First-principles data

single Ta atom on freestanding GaS monolayer with one S vacancy in the top S layer
functional: r²SCAN+rVV10
remark: not checked against measurements; the top is a crossing of two electronic states; a trap on the path costs more to leave; from below, a trap on the path costs more to leave; assumes that the spin changes freely; this method shows no barrier at that structure
energy barrier for penetration through the sheet from below, measured from the landing site: -0.02 eV

the reaction CH3C(CH)OH* → CH3C(CH)O* + H* on Mo(110)
functional: r²SCAN+rVV10//rev-vdW-DF2
remark: the same calculation in rev-vdW-DF2 missed its lab check
Ea from the adsorbed reactant: 0.51 eV

sinoite (N2OSi2), copper atom occupying a silicon lattice site (Cu_Si), charge +1, spin 2, about C1 symmetry, nucleus: Cu with 1 O at 1.78 Å and 3 N at 1.85 to 1.97 Å, part of the defect and with the most spin
functional: hybrid DFT (HSE06)
N↑ − N↓ in the atom's Voronoi cell: 0.879 electrons
Ns↑ − Ns↓ in the atom's PAW sphere: -0.006 electrons
Np↑ − Np↓ in the atom's PAW sphere: 0.002 electrons
d-projected spin magnetization within the atom's PAW sphere: 0.887 electrons

polar orthorhombic (Pca21) Hf0.5Zr0.5O2 with Mg on 6.25% of the cation sites and compensating vacancies on 3.12% of the O sites, stress-free, one quasi-random Hf15Zr15Mg2O62 cell
functional: DFT (r2SCAN)
average clamped static dielectric constant: 23.5
ε11^S (static, a = long axis): 20.0
b-axis static k value at fixed strain: 24.4
static dielectric tensor component ε33 at fixed strain, with 3 along the polar axis c: 26.1

otherwise H-covered Si(001)-2×1 with rebonded SB steps, reaction SiHCl3(g) → SiCl3* + H* (dissociative adsorption) at the two atoms of the upper terrace's last dimer (bare Si and bare Si), 4.73 nm² cell
functional: RPBE//r²SCAN+rVV10
remark: r2SCAN+rVV10 missed its lab check on barriers
Ea (relative to the adsorbed state): 0.30 eV
ΔETS with reactants at infinite separation as reference: 0.55 eV
Ea,rev: 2.21 eV
maximum uphill energy along the reaction pathway, from any state to any later one: 0.55 eV

methylated a-SiO2 slab modeling SiOCH, bearing 2.8 Si-CH3 groups and 1.4 OH groups per nm², reaction C-H* + RuO4 → C-(RuO4·H)*, cell footprint 1.45 nm², gas pressure set to 10 Pa
functional: transition-state theory on rev-vdW-DF2//r²SCAN+rVV10
remark: this method missed its lab check on sticking probabilities; a lower, reacted state exists; one patch of a glass that a learned potential made; the slab may have a lower form
log10 of net reaction events per site per second at 150 °C, disregarding competing reactions: -9.5
log10 of net reaction events per site per second at 250 °C, disregarding competing reactions: -7.7
log10 of net reaction events per site per second at 350 °C, disregarding competing reactions: -6.4
log10 of net reaction events per site per second at 450 °C, disregarding competing reactions: -6.3

restructured hexagonal La2O3(0001) surface, hydroxylated with OH groups, onto which 0.8 HF per nm² have been adsorbed, reaction HF(g) → HF(surface, split or whole), surface unit cell of 1.20 nm²
functional: HSE06//r²SCAN+rVV10
remark: not checked against measurements; a rebuilt layer, which a real surface needn't reach
mean reaction energy between zero coverage and this coverage: -1.85 eV

chd adsorbed on N/Ti-terminated TiN(100), chd: 1,3-cyclohexadiene
functional: optB88-vdW//rev-vdW-DF2
remark: the same calculation in rev-vdW-DF2 missed its lab check on binding energies
Gibbs adsorption energy within the harmonic approximation at 200 °C and 10 Pa: 0.34 eV
Gibbs adsorption energy within the harmonic approximation at 300 °C and 10 Pa: 0.59 eV
Gibbs adsorption energy within the harmonic approximation at 400 °C and 10 Pa: 0.84 eV

tetragonal (P42/nmc) Hf0.5Zr0.5O2 with La on 18.8% of the cation sites and compensating vacancies on 4.69% of the O sites, stress-free, one quasi-random Hf13Zr13La6O61 cell
functional: r²SCAN+rVV10
remark: the tetragonal cell is distorted, and is tetragonal only on average; nearer to cubic than to tetragonal
mean Born dynamical charge of La: 4.22 e
mean Born dynamical charge of Hf: 5.25 e
mean Born dynamical charge of Zr: 5.37 e
mean Born dynamical charge of O: -2.68 e

m-HfO2, copper–silicon defect pair (Cu_i–Si_Hf), charge +3, C1 symmetry, atom: the defect's Si, with 5 O and 1 Cu as neighbours
functional: DFT (r2SCAN)
on-site force constant along the stiffest axis (all other atoms fixed): 35.2 eV/Å²
second-largest eigenvalue of the single-atom Hessian (all other atoms frozen): 31.4 eV/Å²
smallest eigenvalue of the on-site force-constant matrix with all other atoms held fixed: 21.5 eV/Å²

InP, Ge_i diffusion, path: the lowest for long-range travel, charge +2
functional: hybrid DFT (HSE06)
remark: the same calculation in r2SCAN missed its lab check
lowest principal value of the migration dipole tensor, P_saddle − ⟨P_ground⟩ with the ground state averaged over its orientations (positive when it dilates the lattice): -3.6 eV
middle principal value of the elastic dipole difference between the transition state and the orientational average of the ground state, positive for expansion: 3.9 eV
largest principal value of the saddle-point elastic dipole tensor relative to the orientationally averaged ground-state dipole tensor (positive for lattice expansion): 3.9 eV

gaseous B(AsH3)⁺, singlet, cation of: (arsine)boron
functional: ωB97X-D3(BJ)
boron–arsenic distance: 2.327 Å

free pair of neutral beryllium and strontium atoms, state: lowest found, energy reference: free atoms
functional: scalar-relativistic Hartree-Fock
remark: not checked against measurements
energy relative to the separated atoms at R = 0.1 Å: 10500.2 eV
energy relative to the separated atoms at R = 0.125 Å: 7260.1 eV
energy relative to the separated atoms at R = 0.15 Å: 5247.0 eV
energy relative to the separated atoms at R = 0.2 Å: 3031.1 eV
energy relative to the separated atoms at R = 0.25 Å: 1951.3 eV
energy relative to the separated atoms at R = 0.3 Å: 1353.3 eV

Sn atom dissolved interstitially in amorphous Ta50C25N25, initially placed in the largest voids and relaxed, averaged over sites
functional: PBEsol on r²SCAN geometries
remark: not checked against measurements; a learned potential made the glass; the glass settled further at some sites
solution energy with respect to elemental bulk Sn: 1.72 eV

inner-site Si_N defect in an isolated MoSi2N4 monolayer
functional: hybrid DFT (HSE06)
most stable charge state for EF at midgap: -1 e
most positive thermodynamically stable charge: 0.00 e
lowest thermodynamically stable charge state: -1 e

loss of one I atom from adsorbed AlI4 to the surface, forming AlI3* and I*, on Al-terminated CuAl2(001) (θ phase)
functional: r²SCAN+rVV10//rev-vdW-DF2
remark: the same calculation in rev-vdW-DF2 missed its lab check; an adsorbate has partly split
Ea from the adsorbed reactant: 0.10 eV

CuAu-ordered GaAlAs2 [P-4m2], Si on Ga's site, an ordered alloy
functional: r²SCAN with HSE06 band edges + a hydrogenic model with r²SCAN's band mass
remark: this method missed its lab check
(+1/0) defect level above the top of the valence band: 1.83 eV
(+1/0) defect level below the bottom of the conduction band: 0.02 eV

gaseous BCl2(dmae), name: dichloro(2-dimethylaminoethoxy)borane
functional: B2GP-PLYP-D3(BJ)//ωB97X-D3(BJ)
remark: not checked against measurements
vertical ionisation energy (VIE): 9.94 eV
adiabatic ionization energy: 9.26 eV

amorphous InGaZnO4 (cooled at 3 K/ps), In atom (bonded to 6 O; 3.87 Å from the defect) at an O vacancy (charge 0; the missing O was bonded to 1 In, 1 Ga and 2 Zn; nearest metals In at 1.5 Å, Ga at 1.8 Å, Zn at 2.2 Å, Zn at 2.7 Å and Ga at 3.5 Å)
functional: LAK on r²SCAN geometries
remark: such values missed their lab check, which had only other elements; a learned potential made the glass; includes a lasting rearrangement of the glass
indium-115 quadrupolar coupling C_Q: -138 MHz

rutile TiO2 with 2 Al for Ti and 2 Cl for O in 8 formula units, lowest arrangement found, stress-free, space group Cm, the ideal rutile cell's axes a ≤ b, single domain at 0 K and fixed strain
functional: DFT-PBEsol
remark: the same calculation in r2SCAN+rVV10 missed its lab check; the cell is polar, so this may be a frozen ferroelectric's response; undoped rutile TiO2 comes out much too soft
smallest principal value of the zero-frequency dielectric tensor: 18.9
second-largest eigenvalue of the total (electronic + ionic) dielectric tensor: 37.6
static relative permittivity εr (maximum principal value): 44.9

O2 on fluorinated β-Ga2O3(010) (2.9 terminal F and 8.7 bridging F per nm²), molecular adsorption, coverage 0.73 nm⁻²
functional: ωB97M-V//r²SCAN+rVV10
remark: not checked against measurements; the surface is metastable, as it has a lower form
adsorption energy, negative when adsorption is favourable: -0.27 eV

ordered Ge0.25Si0.75 [P-4m2, tetragonal], boron atom occupying a germanium lattice site (B_Ge), ordered phase of the alloy
functional: DFT (r2SCAN)
remark: may be far off, from a poor partition
Q_Bader(B), q = -1: -1.50 e

gas-phase dissociation AlMe(SiH3)⁻ → Al(SiH3) + CH3⁻
functional: ωB97M-V//ωB97X-D3(BJ)
remark: not checked against measurements
dissociation energy D_0: 3.34 eV

Cl-transfer step from adsorbed CH3Cl to the Ir(111) surface, CH3Cl* → CH3* + Cl*
functional: optB88-vdW//rev-vdW-DF2
remark: not checked against measurements
reaction energy with each species adsorbed separately: -0.93 eV